1. CrRh [Pmma]: r2SCAN meta-GGA worst-axis ρ0λ 14.6 ×10⁻¹⁶ Ω m²
2. Ba3Pt2Sn3 [Cmcm]: r2SCAN meta-GGA worst-axis ρ0λ 67.2 ×10⁻¹⁶ Ω m²
3. Sr2Mg2Pt [C2/c]: r2SCAN meta-GGA worst-axis ρ0λ 32.4 ×10⁻¹⁶ Ω m²
4. SrMnIrGe2 [I-4m2]: r2SCAN meta-GGA worst-axis ρ0λ 90.3 ×10⁻¹⁶ Ω m²
5. Zr2NiAl8 [P4/mmm]: r2SCAN meta-GGA worst-axis ρ0λ 21.0 ×10⁻¹⁶ Ω m²
6. La7Pt5 [C2/m]: r2SCAN meta-GGA worst-axis ρ0λ 29.7 ×10⁻¹⁶ Ω m²
7. Ba2Ir2GaSn3 [Cm]: r2SCAN meta-GGA worst-axis ρ0λ 38.4 ×10⁻¹⁶ Ω m²
8. Sr2Ag5Zn5 [Pmmm]: r2SCAN meta-GGA worst-axis ρ0λ 16.3 ×10⁻¹⁶ Ω m²
9. Rb7Au4Br [Cm]: r2SCAN meta-GGA worst-axis ρ0λ 171 ×10⁻¹⁶ Ω m²
10. Au4Sn2Bi3 [C2/m]: r2SCAN+rVV10 worst-axis ρ0λ 11.6 ×10⁻¹⁶ Ω m²
11. V3Cr4Mn [P4/mmm]: r2SCAN meta-GGA worst-axis ρ0λ 25.1 ×10⁻¹⁶ Ω m², current spin polarization -21 %
12. Ca2IrAgN [P4/mmm]: r2SCAN meta-GGA worst-axis ρ0λ 35.7 ×10⁻¹⁶ Ω m²
13. Ba4IrAu [C2/c]: r2SCAN+rVV10 worst-axis ρ0λ 64.2 ×10⁻¹⁶ Ω m², current spin polarization -12 %
14. Mo3B2 [Immm]: r2SCAN meta-GGA worst-axis ρ0λ 13.0 ×10⁻¹⁶ Ω m²
15. FeCoB [Fmmm]: r2SCAN meta-GGA worst-axis ρ0λ 12.1 ×10⁻¹⁶ Ω m², current spin polarization 33 %
16. MoNi2Si3 [Pmc21]: r2SCAN meta-GGA worst-axis ρ0λ 96.5 ×10⁻¹⁶ Ω m²